First-principles data

crystal & symmetry & case & functional & remark & result \\
\hline
AsOF & P21 & - & r²SCAN+D3(BJ) & - & cell volume per atom 16.5 Å³/atom \\
W4PtGaS8 & F-43m & - & GFN1-xTB (tight binding) & - & calculated bandgap energy 0.00 eV \\
SbVO$_4$ & No. 88 & - & DFT (r2SCAN) & - & electron band mass 0.89 m_e \\
PbSn$_2$ZnTe$_4$ & No. 99 & at 4 GPa & DFT (PBEsol) & - & calculated bandgap energy 0.00 eV \\
Rb$_4$IrS$_4$ & No. 12 & - & DFT (PBEsol) & not the ground state & first-shell ⟨d⟩ at the Rb site 3.665 Å \\
ordered Sn$_{0.5}$Si$_{0.5}$C$_3$ & No. 38 & +1% uniaxial deformation along [010] & LDA+SOC & - & calculated bandgap energy 0.00 eV \\
TaHf$_7$ & No. 139 & - & hybrid DFT (HSE06) & doubtful: the cells may differ in a second way, such as a distortion that only some of them made, so their differences needn't come from the stated change & DOS near E$_F$ (about ±0.2 eV) 1.216 states/eV per atom \\
Ag$_2$MoBr$_6$ & No. 148 & +1% uniaxial deformation along [11$\bar{2}$0] & r²SCAN+rVV10 & - & net spin moment 0.22 μB per atom \\
BeCd$_2$SeTe$_2$ & No. 44 & - & DFT (r2SCAN) & doubtful & hole effective mass (harmonic mean over directions) 0.283 m_e \\
Cd$_3$ZnSe$_3$Te & No. 25 & - & WC & doubtful: it includes the strain energy of another functional's geometry & ΔH$_f$ -0.52 eV/atom \\
Ti$_4$NbW$_3$Cu$_4$ & No. 38 & - & DFT (PBEsol) & - & DOS near E$_F$ (about ±0.4 eV) 0.667 states/eV per atom; energy per atom referenced to the I4mm atomic arrangement 2.109 meV/atom \\
InSbSeTe$_2$ & No. 160 & - & HSE06+D3(BJ) & - & optical absorption threshold at 10 per micron 1.485 eV; reflectance at 589 nm 47.28 %; index of refraction at 589 nm 3.986; k (589 nm) 2.320; index of refraction at 193 nm 1.130; k (193 nm) 1.611 \\